Simulation summary

the reaction SiFCH3* → SiCH3* + F* on Si-terminated C54-TiSi2(111) by harmonic transition-state theory on r2SCAN+rVV10//rev-vdW-DF2 (remark: the same calculation in rev-vdW-DF2 missed its lab check on barriers) -> log10 kf(200 °C) in s⁻¹ 3.5, log10 kf(300 °C) in s⁻¹ 5.1, log10 kf(400 °C) in s⁻¹ 6.3, log10 of the reverse rate constant in s⁻¹ at 300 °C, per site at unit coverages 8.3